{"compound": "Cr1 F6 Pb1", "space_group": "No. 166", "method": "GGA-PBEsol", "density of states within about 0.2 eV of the Fermi level [states/eV per atom]": 0.788, "spin polarisation near the Fermi level [%]": 100, "shear modulus (Hill average) [GPa]": 18.65, "Young's modulus (Hill average) [GPa]": 51.23, "elastic constant C11 [GPa]": 86.36, "elastic constant C12 [GPa]": 60.63}
{"compound": "Al2 Ga1 P3", "space_group": "No. 71", "method": "M11-L", "density of states within about 0.2 eV of the Fermi level [states/eV per atom]": 0.465}
{"compound": "Ba1 Ga1 Si1", "space_group": "No. 187", "system": "lattice parameters set to BaCuSi values", "method": "r²SCAN", "density of states within about 0.2 eV of the Fermi level [states/eV per atom]": 0.413, "mean Fermi velocity [10⁵ m/s]": 5.047, "Drude plasma energy (mean over directions) [eV]": 3.559, "Drude plasma energy (in the basal plane) [eV]": 4.064, "Drude plasma energy (along c) [eV]": 2.233, "resistivity times mean free path, ρλ (mean over directions) [10⁻¹⁶ Ω m²]": 22.06}
{"compound": "Cd1 Mg1 Pd3 Si1", "space_group": "No. 160", "system": "+0.8% axial strain in the [1-100] direction", "method": "GGA-PBEsol", "density of states within about 0.2 eV of the Fermi level [states/eV per atom]": 0.211, "energy relative to the unstrained cell [meV/atom]": 0.511, "uniaxial stress, positive in tension [GPa]": 1.267}
{"compound": "TiGe", "space_group": "P213", "system": "on the lattice of CrGe", "method": "BEEF-vdW", "density of states within about 0.2 eV of the Fermi level [states/eV per atom]": 0.803}
{"compound": "Mg1 Ti5", "space_group": "No. 187", "system": "external pressure of 10 GPa", "method": "GGA-PBEsol", "density of states within about 0.2 eV of the Fermi level [states/eV per atom]": 0.964}
{"compound": "Al2 Br4 Hg1 Pb1", "space_group": "No. 12", "system": "lattice parameters set to HgTl₂PbBr₄ values", "method": "r²SCAN", "density of states within about 0.2 eV of the Fermi level [states/eV per atom]": 0.084}
{"compound": "TaNbW2C2", "space_group": "Pm", "method": "HSE", "density of states within about 0.2 eV of the Fermi level [states/eV per atom]": 0.330}